## Cu4O4Sn [No. 1]
r2SCAN+rVV10 results
V/N: 11.0 Å³ per atom

## (C2H5ON)(As4O6) [No. 5]
HSE06+D3 results
V/N: 13.2 Å³ per atom